{"compound": "amorphous Al2O3 with 7.2 OH per nm²", "system": "C atom (bonded to 2 H and 2 C; one of 2 alike) of intact adsorbed trimethyl(pyrrolidino)silane, coverage 0.90 per nm²", "method": "r²SCAN on r²SCAN+rVV10 geometries", "remark": "one small patch, and a learned potential made the glass; the surface is metastable, as it has a lower form; a bond of the surface opens", "Bader charge on C in the ground state [e]": 0.01, "C Bader charge (core-hole state, incl. hole charge) [e]": -1.07, "Bader electron gain ΔN of the adsorbate in response to core ionization (overestimates the transferred charge)": 0.08}
{"compound": "monoclinic hafnium dioxide", "system": "Li at the Hf position, N↑ − N↓ equivalent to 3 μB at q = +2 and 2 μB at q = +1", "method": "r²SCAN", "remark": "the same atoms are lower as another defect; the spin is unsure; one charge would lose its carrier to a band; depends on the cell's size; the host also self-traps holes; such energies were too low in their lab check", "vertical excitation energy from the VBM to the defect level, initial charge state +2 [eV]": 0.19}